[DFT (PBEsol)] SnSiGe2 (Pmm2), neutral Ge vacancy (site 3 of 6), 32-atom cell, from the pure elements (remark: doubtful): E_form = 2.07 eV
[MACE-MPA-0 (machine-learned potential)] Fe4Pt3Ni5 (P4/mmm), neutral vacancy on the Ni sublattice (next to 4 Fe, 4 Ni and 4 Pt), 48-atom host supercell, chemical potentials taken from the elemental phases: E_form = 1.54 eV
[PET-OMat-S (machine-learned potential)] Co3Ni (P63/mmc), neutral Co vacancy, 24-atom cell, Co-rich: E_form = 1.77 eV
[HSE06 hybrid DFT] Ag3CuI4 (I-42m), neutral vacancy on the Cu sublattice, 32-atom host supercell, chemical potentials taken from the elemental phases (remark: doubtful: it includes the strain energy of another functional's geometry): E_form = 1.23 eV
[DFT (PBEsol)] In3GaN2As2 (Cmm2), neutral As antisite on the N site, 32-atom host supercell, chemical potentials taken from the elemental phases: E_form = -0.83 eV
[DFT (PBEsol)] La6YAl (P4/mmm), neutral vacancy on the La sublattice (next to 8 La and 4 Y), 32-atom host supercell, chemical potentials taken from the elemental phases: E_form = 1.73 eV
[r2SCAN meta-GGA] MgTi5 (P-6m2), neutral Ti antisite on the Mg site, 24-site supercell, μ_Ti at the Ti-rich limit: E_form = 0.15 eV
[DFT (PBEsol)] TaNbMo5P7 (P3m1), neutral P interstitial, 42-atom cell, from the pure elements: E_form = 4.97 eV
[r²SCAN+D3(BJ)] K2PdF4 (potassium tetrafluoropalladate(II)) (P4/mmm), neutral vacancy on the Pd sublattice, 28-atom host supercell, chemical potentials taken from the elemental phases (remark: doubtful: it includes the strain energy of another functional's geometry): E_form = 4.28 eV
[HSE06 hybrid DFT] TlNiGaF6 (P312), neutral O interstitial, 27-atom cell, from the pure elements: E_form = 2.37 eV
[r2SCAN meta-GGA] Hf3ZrTi2N6 (P1), neutral vacancy on the Ti sublattice (site 1 of 2), 36-atom host supercell, chemical potentials taken from the elemental phases: E_form = 2.26 eV
[HSE06 hybrid DFT] SrGa6 (P4/mmm), neutral vacancy on the Ga sublattice (3-fold site), 28-site supercell, μ_Ga at the Ga-rich limit (remark: doubtful: it includes the strain energy of another functional's geometry): E_form = 1.08 eV